r²SCAN+rVV10 run on NiCo₅Se₈ in I4̄m2, neutral nickel-on-selenium antisite defect (next to 4 Co), periodic cell with 28 atoms (remark: doubtful: the cells may be in different spin or electronic states, so their differences needn't come from the stated change) finished: net spin magnetisation per cell = 2.97 μB
hybrid DFT (HSE06) run on NiTiGe, film, in (110) orientation,, ~8 Å thick, indexed on the ordered crystal's axes finished: calculated band gap E_g = 0.43 eV
DFT-PBEsol run on AlRhU in P6̄2m, nickel substitutional on rhodium (next to 6 Al and 3 U), substitution level 1/9 finished: unit cell dimension a = 6.719 Å, c lattice constant = 4.097 Å, mean dopant–neighbour distance over the 9 closest atoms = 2.650 Å, lattice volume change on a per-atom basis = -0.634 %
DFT-PBEsol run on K₄I₃Cl in Pm3̄m finished: bulk modulus = 13 GPa
DFT (r2SCAN) run on CaSnN2 in R-3m, neutral Ca-on-Sn antisite, 28-atom cell, from the pure elements finished: formation enthalpy = 1.12 eV
hybrid DFT (HSE06) run on Nb3In in Pm-3n, Mn substituting for Nb, 1 in 24 finished: density of states within about 0.4 eV of the Fermi energy = 0.841 states/eV per atom, spin polarisation in the vicinity of the Fermi level = -2.94 %, net spin magnetisation per cell = 5.044 μB, highest spin moment of any atom = 4.314 μB
DFT-PBEsol run on VTa₂TiC₃ in R3m finished: density of states within about 0.4 eV of the Fermi energy = 0.543 states/eV per atom
MVS run on AlCu₅Pt₆(010) in Cmmm, 17.6 Å slab finished: density of states within about 0.2 eV of the Fermi energy = 0.412 states/eV per atom
r²SCAN+rVV10 run on PtRh₂Y₅ in Fmmm, neutral vacant rhodium site, periodic cell with 32 atoms finished: density of states within about 0.4 eV of the Fermi energy = 0.834 states/eV per atom
EAM (force field) run on Ni₅PdPt₄ in P4/mmm finished: frequency of the lowest Γ-point optical mode (negative values denote imaginary frequencies) = 40.65 cm^-1
WC run on MgBa₂O₃(001) in C2/c, 6.2 Å slab (remark: doubtful: it includes the strain energy of another functional's geometry) finished: surface energy = 0.89 J/m^2
HISS run on Al₄Nb₂La in I4/mmm, neutral lanthanum-on-niobium antisite defect, periodic cell with 28 atoms finished: density of states within about 0.4 eV of the Fermi energy = 0.444 states/eV per atom